Computed values

[DFT-LDA] La₆NiSn₂ in No. 157, V(Sn)⁰, pure-element reservoirs, 27-atom supercell (remark: doubtful: it includes the strain energy of another functional's geometry): formation energy = 3.12 eV
[HSE12s] Zr3AlSe in Cmcm: calculated E_gap = 0.00 eV
[AM05] spinel Mg₂VO₄, Cd(V), 1-in-4 replacement: electronic density of states near the Fermi level (within about 0.4 eV) = 0.248 states/eV per atom, spin polarisation in the vicinity of the Fermi level = 62.77 %, total magnetic moment per cell = 1.001 μB, largest atomic spin magnetic moment = 0.468 μB
[r2SCAN+D3(BJ)-ATM] PdF₄ in No. 64, two-dimensional (2D) nanosheet, 1 monolayer: calculated E_gap = 0.00 eV
[HSE] MoRu₂Al, (110) slab, thickness ~8 Å, Pt replacing the outermost Ru atoms: calculated E_gap = 0.00 eV
[PET-OMat-S (machine-learned potential)] LaFe₂C₂ in No. 70: incompressibility = 194 GPa
[WC] AlBNP in P3m1, (11-20) surface, 9.5 Å film: conduction band minimum below the vacuum level = 3.49 eV
[HSE] Ba2CaPd3O6 in Fmmm, Cu substituting for Pd (site 2 of 2), 1 in 6: calculated largest gap near EF = 3.062 eV, calculated energy separation between the highest filled and lowest empty states = 3.062 eV, total magnetic moment per cell = 1 μB, largest atomic spin magnetic moment = 0.672 μB